Relaxed structures from a DFT study of the reaction Nb(CH3)3Cl2* → Nb(CH2)(CH3)2Cl2* + H* on Si-terminated NbSi2(10-12) precovered with 6.5 CH3 per nm²

They can include metastable forms and reference structures, such as a clean host or a free molecule. Learned potentials proposed many of the starting structures, and made any amorphous part.

A slab (C10H30Nb27Si60), relaxed in rev-vdW-DF2 with the first 45 atoms held:
127
Lattice="14.3393 0 0 -4.658 10.7008 0 0 0 25" pbc="T T F"
Si 10.837 1.617 6
Si 6.56 2.243 6.037
Si -0.275 5.184 6
Si 9.787 5.81 6.037
Si 2.952 8.751 6
Si -1.325 9.377 6.037
Si 13.782 0.504 6.487
Si 2.67 4.071 6.487
Si 5.897 7.638 6.487
Nb 8.364 0.541 6.881
Si 4.105 1.081 6.863
Nb 11.592 4.108 6.881
Si 7.332 4.648 6.863
Nb 0.479 7.674 6.881
Si 10.559 8.215 6.863
Nb 0.284 2.986 7.313
Nb 3.511 6.553 7.313
Nb 6.738 10.12 7.313
Nb 1.702 0.082 7.744
Nb 4.929 3.648 7.744
Nb 8.156 7.215 7.744
Si 9.119 3.031 7.763
Si -1.993 6.598 7.763
Si 1.234 10.165 7.763
Si 12.238 1.901 8.138
Si 1.126 5.468 8.138
Si 4.353 9.035 8.138
Si 6.803 2.023 8.588
Si 2.526 2.649 8.626
Si 10.03 5.59 8.588
Si 5.753 6.216 8.626
Si -1.082 9.157 8.588
Si 8.981 9.783 8.626
Si 9.748 0.911 9.076
Si -1.364 4.478 9.076
Si 1.863 8.045 9.076
Nb 4.331 0.947 9.47
Si 0.071 1.487 9.451
Nb 7.558 4.514 9.47
Si 3.298 5.054 9.451
Nb 10.785 8.081 9.47
Si 6.525 8.621 9.451
Nb 10.589 3.393 9.901
Nb -0.523 6.96 9.901
Nb 2.704 10.526 9.901
Nb 12.015 0.492 10.342
Si 5.102 3.446 10.319
Nb 0.888 4.053 10.261
Si 8.298 7.012 10.326
Nb 4.125 7.62 10.305
Si -2.788 10.579 10.316
Si 8.215 2.284 10.68
Si 11.457 5.868 10.695
Si 0.335 9.432 10.69
Si 2.733 2.456 11.247
Si 12.852 3.11 11.162
Si 5.987 6.02 11.245
Si 4.976 10.226 11.203
Si 1.706 6.614 11.255
Si 9.178 9.591 11.319
Si 8.963 4.939 11.656
Si 5.718 1.339 11.82
Si -2.191 8.491 11.762
Nb 0.346 1.445 11.962
Nb 3.522 4.933 12.001
Si 10.384 1.88 12.142
Si -0.686 5.468 12.148
Nb 6.75 8.515 12.053
Si 2.506 9.02 12.192
Nb 3.369 0.213 12.38
Nb 6.616 3.789 12.364
Nb 9.8 7.323 12.376
Nb 8.003 0.908 12.826
Nb 11.21 4.421 12.803
Nb 0.055 8.003 12.801
Si 12.413 0.703 12.932
Si 1.111 3.997 12.868
Si 4.44 7.342 12.868
Si 4.221 2.752 13.173
Si 7.505 6.169 13.232
Si -3.635 9.949 13.254
Si -2.227 6.713 13.545
Si 8.962 3.229 13.63
Si 1.019 10.286 13.686
Si -1.036 2.984 13.785
Si 4.489 9.464 13.78
H 7.223 9.113 14.204
Si 3.567 5.664 14.449
C 7.35 10.22 14.373
H 3.109 0.775 14.544
C 3.45 1.846 14.682
H 1.611 7.19 14.725
H -0.425 8.143 14.927
H 6.464 10.583 14.908
H 8.07 1.141 14.994
H 2.534 2.387 14.967
C -1.235 7.355 15.06
H 8.196 10.262 15.072
C 8.665 2.098 15.173
C -3.819 9.663 15.156
C 2.085 6.42 15.365
H 4.147 1.807 15.529
H 5.739 4.867 15.452
H -0.756 6.489 15.536
H 9.939 8.778 15.454
H 1.336 5.639 15.572
H -2.805 9.567 15.57
C 1.115 10.498 15.603
H -4.263 10.557 15.618
H 9.594 1.786 15.673
C -0.749 2.671 15.664
C 4.613 9.148 15.677
C 4.768 5.204 15.841
H -1.907 7.834 15.783
H 6.039 0.815 15.923
H 0.18 2.115 15.862
H 8.033 2.663 15.875
H 5.458 8.477 15.895
H 3.69 8.656 16.014
H 1.893 9.818 15.982
H 12.742 2.119 16.1
H 0.16 10.219 16.076
H -0.689 3.643 16.18
H 2.36 6.9 16.318
H 4.734 10.078 16.252
H 4.319 4.383 16.427
H 4.928 6.049 16.529
